DFT results

Compound	System	Method	Remark	Core-level Si 2p binding-energy shift (relative to the same atom without the defect) [eV]
SiO2/4H-SiC(11-20) stack	Si atom (bonded to 3 O at 1.59 to 1.63 Å and 1 Si at 2.39 Å; 1.1 Å from the defect's centre; 4.2 Å into the amorphous SiO2 from the interface) at an O vacancy (charge 0; 3.1 Å into the amorphous SiO2 from the interface) in a stack	HSE06 ΔSCF	atoms' shifts narrowly missed their lab check; one small model of the interface; the frozen core made Si's shifts 12% too large in test molecules	-0.65